Computed values

Sc₃LaAs₄ (space group Pm3̄m) / LDA / Debye temperature from elastic constants: 364.1 K